Computed values

WC run on WTi2VO8 (No. 35) finished: N(E) within ~0.4 eV of EF = 0.456 states/eV per atom, degree of spin polarisation around EF = 54.26 %, maximum site-projected spin moment = 1.407 μB
PBE run on WFeCu2Sb2 (P4mm), +1.5% uniaxial strain along [110] (remark: doubtful: the average over energy may be far from the value at the Fermi level itself, and can even change the other way) finished: N(E) within ~0.4 eV of EF = 0.697 states/eV per atom
r2SCAN run on ScMn4Al8 (No. 139), +0.5% uniaxial strain along [100] finished: N(E) within ~0.4 eV of EF = 0.565 states/eV per atom
LDA run on WMoN2 (P3m1), +2.4% biaxial strain in the (0001) plane, other dimensions held finished: N(E) within ~0.4 eV of EF = 0.748 states/eV per atom